- BaMnRuO6 (P312): r²SCAN+U net magnetization 0.1 Bohr magnetons per atom
- Sr4La2Bi3O2 (I4/mmm): r²SCAN+rVV10 Fermi-level density of states g(EF) in the presence of SOC 0.39 per eV per atom
- BaCu2S2 (P-3m1): r2SCAN energy spacing of the two uppermost valence bands 0.00 eV
- La5Au2Bi (I4/mcm): r2SCAN total spin magnetization with SOC 1.10 μB per formula unit
- LiBiCu2O4 (P4/nmm): r²SCAN+U largest sphere-integrated spin magnetic moment 0.63 μ_B, avg. spin splitting (VBM − 1 eV to VBM) 0.027 eV, avg. spin splitting (CBM to CBM + 1 eV) 0.065 eV, energy of the lowest competing magnetic order relative to the lowest altermagnetic order 3.1 meV per magnetic atom
- half-Heusler LiAuSb: r2SCAN reflectivity for light of wavelength 450 nm 14 %, reflectivity for light of wavelength 550 nm 43 %, reflectivity for light of wavelength 633 nm 76 %, reflectivity for light of wavelength 650 nm 78 %
- Mg4PtAu2 (R-3m): r2SCAN plasma frequency 5.47 eV, r.m.s. Fermi speed 8.49 ×10⁵ m/s, electrical resistivity times electron MFP 14.8 ×10⁻¹⁶ Ω m², plasma frequency along the direction where it is lowest 4.56 eV, maximum Drude plasma frequency 5.87 eV, ρλ along the most favorable axis 13.2 ×10⁻¹⁶ Ω m²
- SrPt2Bi2 (P4/nmm): r²SCAN+rVV10 closest Pt–Bi contact distance 2.68 angstrom, closest Sr–Pt contact distance 3.49 angstrom
- PtBi4 (I4_1/a): r²SCAN+rVV10 imaginary part of the interband dielectric function at 3 eV 16, imaginary part of the interband dielectric function at 5 eV 6.5
- Sc3Ni20B6 (Fm-3m): r2SCAN average Bader volume of Sc 9.3 Å^3, average Bader volume of Ni 11.0 Å^3, average Bader volume of B 7.5 Å^3
- Ti2Co (Cmcm): r2SCAN reflectivity for light of wavelength 450 nm 54 %, reflectivity for light of wavelength 550 nm 53 %, reflectivity for light of wavelength 633 nm 53 %, reflectivity for light of wavelength 650 nm 53 %
- C5H4O3 (P212121): r²SCAN with spin–orbit coupling spin-splitting energy ΔE (VB) 2 meV, SOC-induced conduction-band spin splitting 0.00 meV